DFT results

| compound | system | functional | remark | result |
|---|---|---|---|---|
| rutile TiO2 with 1 Sc for Ti and 1 P for Ti in 16 formula units | lowest arrangement found, stress-free, space group Cm | GGA-PBEsol | not checked against measurements | lowest Γ-point optical phonon frequency (48-atom cell, no LO-TO splitting) 65 cm-1; max. optical phonon freq. at Γ (48-atom cell, no NAC) 804 cm-1 |
| a (110) superlattice of perovskite BaTiO3 and CaTiO3 | 1 and 1 cation planes in turn, stress-free, space group Amm2 | GGA-PBEsol | not checked against measurements; functionals give different forms of the perovskite cell | lowest Γ-point optical phonon frequency (40-atom cell, no LO-TO splitting) 74 cm-1; max. optical phonon freq. at Γ (40-atom cell, no NAC) 809 cm-1 |
| perovskite-type SrHfO3 with 2 Nd and 1 vacancy, both on the Sr sublattice, per 8 formula units | unstressed, most stable arrangement identified, Pm space group | GGA-PBEsol | not checked against measurements | lowest Γ-point optical phonon frequency (39-atom cell, no LO-TO splitting) 61 cm-1; max. optical phonon freq. at Γ (39-atom cell, no NAC) 814 cm-1 |
| (La, Al) co-doped Ruddlesden-Popper Sr5Ti4O13 (2 La on Sr sites and 2 Al on Ti sites per 2 formula units) | most stable ordering identified (P-1), optimized at zero stress | GGA-PBEsol | not checked against measurements; its symmetry isn't settled | lowest Γ-point optical phonon frequency (44-atom cell, no LO-TO splitting) 23 cm-1; max. optical phonon freq. at Γ (44-atom cell, no NAC) 829 cm-1 |
| Pb-substituted perovskite SrTiO3 (1 Pb on Sr sites per 8 formula units) | stress-free, space group R3 | GGA-PBEsol | not checked against measurements | lowest Γ-point optical phonon frequency (40-atom cell, no LO-TO splitting) 41 cm-1; max. optical phonon freq. at Γ (40-atom cell, no NAC) 818 cm-1 |